DFT results

formula & symmetry & case & method & electronic DOS in a window of about ±0.2 eV centered on the Fermi energy [states/eV per atom] & Fermi-surface average of v_F [10⁵ m/s] & Voigt–Reuss–Hill shear modulus [GPa] & Hill-averaged Young's modulus [GPa] & single-crystal elastic constant C11 [GPa] & single-crystal elastic constant C12 [GPa] \\
\hline
ZrTa3 & Fm-3m & on the lattice of TiTa3 & BEEF-vdW & 1.502 & 4.845 & 56.58 & 155.7 & 266.8 & 181.6 \\